formula & space group & method & θD^el [K] \\
\hline
RuNiAl2 & Fm-3m & PBEsol & 517.3 \\
WMoCSi & P3m1 & PBEsol & 570.6 \\